DFT results

A two-dimensional structure of NiI₃ (R3̄) (2-layer slab) was studied in HSE06+D3(BJ) (remark: doubtful: the cells may differ in a second way, such as a distortion that only some of them made, so their differences needn't come from the stated change), where its density of states within about 0.2 eV of the Fermi level equals 0.406 states/eV per atom.